{"formula": "amorphous SiO2 with a methylated surface, used as a model of SiOCH, having 2.8 Si-CH3 and 1.4 OH per square nanometer", "case": "(dimethylamino)dimethyl(octyl)silane adsorbed, 2.90 nm² cell", "xc": "transition-state theory on optB88-vdW//r2SCAN+rVV10", "remark": "not checked against measurements; one patch of a glass that a learned potential made; the slab may have a lower form", "molecular desorption activation energy from the local Arrhenius slope at 250 °C [eV]": 1.31, "log10(k_des/s⁻¹) for molecular desorption at 150 °C": 5.3, "log10(k_des/s⁻¹) for molecular desorption at 250 °C": 8.3, "log10(k_des/s⁻¹) for molecular desorption at 350 °C": 10.3, "log10(k_des/s⁻¹) for molecular desorption at 450 °C": 11.7}